First-principles data

| Compound | Symmetry | Case | Functional | Remark | net spin moment [Bohr magnetons per atom] |
|---|---|---|---|---|---|
| Fe5PtPdNi3 | No. 99 | (110) surface, 3.7 Å thick | GGA-PBEsol | - | 1.80 |
| K2CuO2 | No. 139 | (110) surface, 10.9 Å thick | HSE | - | 0.20 |
| honeycomb layered Na3SbCo2O6 | - | (010) surface, 13.6 Å thick | HSE | - | 0.50 |
| hexagonal iron germanide | - | (10-11) surface, 10.6 Å thick | GGA-PBEsol | - | 0.70 |
| IrCo2Al | P4/mmm | (110) surface, 7.4 Å film | GGA-PBEsol | - | 0.21 |
| K2FeNiCl6 | No. 5 | - | HSE | - | 0.60 |
| CoAl5 | P-3m1 | (10-10) surface, 12.1 Å film | optB88-vdW | - | 0.06 |
| Ni2Ge3O8 | No. 12 | (110) surface, 4.9 Å thick | HSE03 | - | 0.31 |
| Co (cobalt) | No. 166 | (0001) surface, 14.7 Å thick | r²SCAN | - | 1.85 |
| UPdIn | No. 189 | (10-10) surface, 12.4 Å thick | GGA-PBEsol | - | 0.85 |
| Cr2GaC | R-3m | - | r²SCAN | - | 0.90 |
| CoPtCu4 | P-3m1 | (10-10) surface, 13.5 Å film | r2SCAN+rVV10 | - | 0.30 |
| Co4PtNi2 | No. 160 | - | EV93 | - | 1.24 |
| ReFeP | No. 62 | (010) surface, 7.5 Å thick | HSE | - | 0.66 |
| ScMnGe | No. 139 | (001) surface, 13.4 Å thick | PBEsol+SOC | - | 0.49 |
| Cs2MoOF5 | - | thin film exposing the (100) face, around 10 Å thick, {110} surface in the parent cubic setting, substitutional Cl on the outermost F sites | HSE | - | 0.11 |
| SmTlTe2 | R-3m | - | r2SCAN+SOC | - | 1.32 |
| Ba3HfTiMnO9 | No. 156 | - | DD-r2SCANH | - | 0.20 |
| UCoAs2 | No. 129 | (100) surface, 3.9 Å thick | LDA+SOC | - | 0.09 |
| TiVWFe7Co2 | No. 8 | - | GGA-PBEsol | - | 0.47 |
| Fe8Zn | I4/mmm | (100) surface, 8.4 Å film | r2SCAN+rVV10 | - | 2.52 |
| Ti3Pd4In2 | No. 164 | - | GGA-PBEsol | - | 0.07 |
| CoAu5 | - | thin film exposing the (101) face, around 11 Å thick, {331} surface in the parent cubic setting, substitutional Zn on the outermost Au sites | HSE12 | - | 0.38 |
| Hf5Fe4Ga | No. 123 | (110) surface, 8.8 Å thick | HSE | - | 0.40 |
| C1b MnRhSb | - | (110) surface, 8.5 Å thick | vdW-DF2 | - | 1.25 |
| ScNbCo2 | No. 123 | (110) surface, 6.4 Å thick | PBEsol+SOC | - | 0.08 |
| LaNi9In2 | No. 127 | (100) surface, 12.3 Å thick | HSE | - | 0.54 |
| BaV2F6 | No. 162 | (10-11) surface, 14.3 Å thick | HISS | not the ground state | 0.67 |
| Fe2IrRh3Pt3 | Cm | - | HSE | not the ground state | 1.17 |
| FeCoPdNi | No. 99 | (110) surface, 7.2 Å thick | r²SCAN | - | 1.51 |
| CaCoMnGe2 | I-4m2 | (100) surface, 7.9 Å film | HSE | - | 1.02 |
| CrPdAs | Pnma | - | HSE | - | 1.06 |